First-principles data

With r²SCAN+rVV10, we obtain for monoclinic C7H7MnN7O (space group Cc, monoclinic) an AFM–PM transition temperature T_N of 133 K, a molecular-field ordering temperature of 214 K, a Weiss constant θ of -221 K, a total magnon bandwidth W_mag of 22 meV, a maximum magnon velocity of 14 km/s and a spin-wave velocity along the slowest direction of 8.3 km/s.
Experiment gives Li2CoGeO4 (phase not stated) a Néel temperature of 13.5 K. With r²SCAN+U, we obtain for monoclinic Li2CoGeO4 (space group Pc, monoclinic) an AFM–PM transition temperature T_N of 6.4 K, a molecular-field ordering temperature of 11 K, a Weiss constant θ of -6.7 K, a total magnon bandwidth W_mag of 2.3 meV, a maximum magnon velocity of 1.2 km/s and a spin-wave velocity along the slowest direction of 0.44 km/s.
With r²SCAN+U, we obtain for orthorhombic ZnNiHfO4 (space group Imma, orthorhombic) an AFM–PM transition temperature T_N of 16 K, a molecular-field ordering temperature of 28 K, a Weiss constant θ of -2.1 K, a total magnon bandwidth W_mag of 14 meV, a maximum magnon velocity of 2.5 km/s and a spin-wave velocity along the slowest direction of 0.48 km/s.
Calculations on monoclinic GdBiO3 (space group Cm, monoclinic) with r2SCAN meta-GGA yield an AFM–PM transition temperature T_N of 1.8 K, a molecular-field ordering temperature of 2.8 K, a Weiss constant θ of -2.7 K, a total magnon bandwidth W_mag of 0.21 meV, a maximum magnon velocity of 0.093 km/s and a spin-wave velocity along the slowest direction of 0.05 km/s.